{"formula": "F-43m AlSb(110) on F-43m ZnTe(110)", "xc": "r²SCAN+rVV10 with dielectric-dependent hybrid r²SCAN band edges", "valence band offset of AlSb with respect to ZnTe [eV]": 0.56}
{"formula": "KAgO(110) (I4/mmm)/CsS(101) (Immm)", "xc": "r²SCAN+rVV10 with HSE06 band edges", "valence band offset of KAgO with respect to CsS [eV]": -0.31, "conduction band offset of KAgO with respect to CsS [eV]": -0.05}
{"formula": "Zr3GeO8(001) (I-42m)/SrSe(100) (Fm-3m)", "xc": "r²SCAN+rVV10 with HSE06 band edges", "valence band offset of Zr3GeO8 with respect to SrSe [eV]": -3.01, "conduction band offset of Zr3GeO8 with respect to SrSe [eV]": -0.24}
{"formula": "CaTiSiO5(100) (P2_1/c)/CdS(10-10) (P6_3mc)", "xc": "r²SCAN+rVV10 with HSE06 band edges", "valence band offset of CaTiSiO5 with respect to CdS [eV]": -2.21, "conduction band offset of CaTiSiO5 with respect to CdS [eV]": 0.34}
{"formula": "InP(110) (F-43m)/ZnSnAs2(110) (I-42d)", "xc": "r²SCAN+rVV10", "remark": "not checked against measurements", "valence band offset of InP with respect to ZnSnAs2 [eV]": -0.48, "conduction band offset of InP with respect to ZnSnAs2 [eV]": 0.29}
{"formula": "RbYS2(0001) (R-3m)/Pr2O3(0001) (P-3m1)", "xc": "r²SCAN+rVV10 with HSE06 band edges", "remark": "4f levels left out", "valence band offset of RbYS2 with respect to Pr2O3 [eV]": 4.43, "conduction band offset of RbYS2 with respect to Pr2O3 [eV]": 2.45}
{"formula": "GaS(0001) (P6_3/mmc)/KAgO(110) (I4/mmm)", "xc": "r²SCAN+rVV10 with HSE06 band edges", "valence band offset of GaS with respect to KAgO [eV]": -1.07, "conduction band offset of GaS with respect to KAgO [eV]": -1.76}
{"formula": "CdSnAs2(101) (I-42d)/AgAlTe2(101) (I-42d), coincidence cell 2", "xc": "HSE06", "remark": "this method missed its lab check", "valence band offset of CdSnAs2 with respect to AgAlTe2 [eV]": 0.60, "conduction band offset of CdSnAs2 with respect to AgAlTe2 [eV]": -1.17}
{"formula": "AgAlTe2(103) (I-42d)/RuAs2(001) (Pnnm)", "xc": "r²SCAN+rVV10 with HSE06 band edges", "valence band offset of AgAlTe2 with respect to RuAs2 [eV]": -0.21, "conduction band offset of AgAlTe2 with respect to RuAs2 [eV]": 0.75}
{"formula": "AgGaSe2(101) (I-42d)/CdGeAs2(101) (I-42d), coincidence cell 2", "xc": "r²SCAN+rVV10 with dielectric-dependent hybrid r²SCAN band edges", "remark": "this method missed its lab check", "valence band offset of AgGaSe2 with respect to CdGeAs2 [eV]": -1.10, "conduction band offset of AgGaSe2 with respect to CdGeAs2 [eV]": 0.05}
{"formula": "C2/m As2Te3(001) on P-4m2 Ga2AsP(001) [zincblende (100)]", "xc": "r²SCAN+rVV10 with HSE06 band edges", "valence band offset of As2Te3 with respect to Ga2AsP [eV]": -0.14, "conduction band offset of As2Te3 with respect to Ga2AsP [eV]": -1.23}
{"formula": "Na3PaF8(001) (I4/mmm)/MoO3(100) (Pnma)", "xc": "r²SCAN+rVV10 with HSE06 band edges", "valence band offset of Na3PaF8 with respect to MoO3 [eV]": 1.87, "conduction band offset of Na3PaF8 with respect to MoO3 [eV]": 4.98}
{"formula": "Pm-3m SrZrO3(100) on Im-3 IrP3(100)", "xc": "r²SCAN+rVV10 with HSE06 band edges", "valence band offset of SrZrO3 with respect to IrP3 [eV]": -2.31, "conduction band offset of SrZrO3 with respect to IrP3 [eV]": 1.84}
{"formula": "SrS(100) (Fm-3m)/Ba3As2O8(0001) (R-3m)", "xc": "r²SCAN+rVV10 with HSE06 band edges", "valence band offset of SrS with respect to Ba3As2O8 [eV]": 2.18, "conduction band offset of SrS with respect to Ba3As2O8 [eV]": -0.67}
{"formula": "CdSnP2(100) (I-42d)/AlInP2(001) (P-4m2) [zincblende (100)], coincidence cell 4", "xc": "HSE06", "remark": "not checked against measurements", "valence band offset of CdSnP2 with respect to AlInP2 [eV]": 0.24, "conduction band offset of CdSnP2 with respect to AlInP2 [eV]": -0.74}
{"formula": "Pmn21 Cu2CdSiS4(010) on P4/nmm PrSF(001)", "xc": "r²SCAN+rVV10 with HSE06 band edges", "remark": "4f levels left out", "valence band offset of Cu2CdSiS4 with respect to PrSF [eV]": 1.05, "conduction band offset of Cu2CdSiS4 with respect to PrSF [eV]": 1.33}
{"formula": "CdSe(100) (F-43m)/AcOBr(001) (P4/nmm)", "xc": "r²SCAN+rVV10 with HSE06 band edges", "valence band offset of CdSe with respect to AcOBr [eV]": 1.60, "conduction band offset of CdSe with respect to AcOBr [eV]": -2.19}
{"formula": "TeO2(110) (P4_12_12)/GaP(111)B (F-43m)", "xc": "r²SCAN+rVV10 with HSE06 band edges", "valence band offset of TeO2 with respect to GaP [eV]": -2.20, "conduction band offset of TeO2 with respect to GaP [eV]": -0.28}
{"formula": "BeSe(100) (F-43m)/ZnIn2Se4(100) (I-4)", "xc": "r²SCAN+rVV10 with HSE06 band edges", "valence band offset of BeSe with respect to ZnIn2Se4 [eV]": -0.11, "conduction band offset of BeSe with respect to ZnIn2Se4 [eV]": 1.41}
{"formula": "HfGeTe4(010) (Cmc2_1)/HoNiSb(110) (F-43m)", "xc": "r²SCAN+rVV10 with HSE06 band edges", "remark": "4f levels left out", "valence band offset of HfGeTe4 with respect to HoNiSb [eV]": 0.08, "conduction band offset of HfGeTe4 with respect to HoNiSb [eV]": 0.32}
{"formula": "I-42d AgGaS2(101) on I-42d CuGaSe2(101)", "xc": "HSE06", "remark": "not checked against measurements", "valence band offset of AgGaS2 with respect to CuGaSe2 [eV]": -0.89, "conduction band offset of AgGaS2 with respect to CuGaSe2 [eV]": 0.01}
{"formula": "HfZrO4(10-2) (P2_1) [ferroelectric hafnia (210)]/BiTaO4(010) (Pnna)", "xc": "r²SCAN+rVV10 with HSE06 band edges", "valence band offset of HfZrO4 with respect to BiTaO4 [eV]": -0.27, "conduction band offset of HfZrO4 with respect to BiTaO4 [eV]": 1.23}
{"formula": "F-43m AlAs(110) on R32 Ga7Te10(01-12)", "xc": "r²SCAN+rVV10 with HSE06 band edges", "valence band offset of AlAs with respect to Ga7Te10 [eV]": -0.65, "conduction band offset of AlAs with respect to Ga7Te10 [eV]": -0.16}
{"formula": "Ga2O3(100) (C2/m)/Ca3WO6(001) (P2_1/c)", "xc": "r²SCAN+rVV10 with HSE06 band edges", "valence band offset of Ga2O3 with respect to Ca3WO6 [eV]": -0.51, "conduction band offset of Ga2O3 with respect to Ca3WO6 [eV]": -0.96}